DFT results

hexagonal InS [P$\bar{6}$m2, #187] / PBE+D3(BJ) / B$_0$ 29 GPa
monoclinic NiPdSi$_2$ [P2$_1$, #4] / PET-OMat-S (machine-learned potential) / B$_0$ 157 GPa
monoclinic CrGa$_4$ [C2/m, #12] / PET-OMat-S (machine-learned potential) (remark: doubtful: it relaxed to a cell whose proportions differ from the given one's by over 8%) / B$_0$ 104 GPa
tetragonal CoPt$_2$Ni [I$\bar{4}$m2, #119] / EAM (force field) / B$_0$ 228 GPa
TiHf2Si6 [C222] / PET-OMat-S (machine-learned potential) / B$_0$ 132 GPa
trigonal TiMoN$_2$ [P$\bar{3}$m1, #164] / PET-OMat-S (machine-learned potential) / B$_0$ 299 GPa
In2GaP3 [I-4m2], on the lattice of In2GaAs3 / PET-OMat-S+D3(BJ) (machine-learned potential) (remark: doubtful: a control may not isolate what it is meant to, or may not be quite as described) / B$_0$ 37 GPa
RuCrCoSi [F-43m] / MACE-MPA-0 (machine-learned potential) / B$_0$ 219 GPa
cubic TiRuTe [F$\bar{4}$3m, #216] / GGA-PBEsol / B$_0$ 163 GPa
hexagonal Mn$_3$Fe$_3$GaBi [P$\bar{6}$m2, #187] / PET-OMat-S (machine-learned potential) / B$_0$ 64 GPa
MnCoP [P-62m] / MACE-MPA-0 (machine-learned potential) / B$_0$ 147 GPa
Ge4SSe2Te [Cm] / PET-OMat-S (machine-learned potential) / B$_0$ 32 GPa
cubic SrTiO$_3$, external pressure of 4.5 GPa / MACE-MPA-0 (machine-learned potential) / B$_0$ 191 GPa [experiment: SrTiO3 (perovskite, cubic, Pm-3m) at ambient pressure: bulk modulus 174.1 GPa (298 K, adiabatic, from single-crystal elastic constants, ultrasonic pulse)]
TaNbN2 [P-6] / PET-OMat-S (machine-learned potential) / B$_0$ 306 GPa
rhombohedral Ti$_2$Ni$_2$AlSb [R3m, #160] / PET-OMat-S (machine-learned potential) / B$_0$ 117 GPa
YTiO3 [Pm-3m] / GGA-PBE / B$_0$ 188 GPa [experiment: YTiO3 (GdFeO3-type perovskite, Pnma): bulk modulus 163 GPa (isothermal, from high-pressure compression)]